{"compound": "a-In–Ga–Zn–O with cation ratio In:Ga:Zn = 5:1:3", "system": "O atom (bonded to 2 In and 2 Zn at 1.97 to 2.16 Å), sample 5, generated by quenching, no defect introduced", "method": "LAK on r²SCAN geometries", "remark": "such values missed their lab check; a learned potential made the glass", "¹⁷O quadrupolar coupling constant C_Q [MHz]": -1.61}